Q: What does HSE12 give for NOCl (P21/c)?
A: The calculated Eg^dir is 3.213 eV.